Calculations on palladium platinum boride (PdPtB) (Pmn2_1, orthorhombic) (superlattice with a 1 + 1 repeat) with r2SCAN yield a mean distance from Pt to its 3 nearest neighbours of 2.101 Å.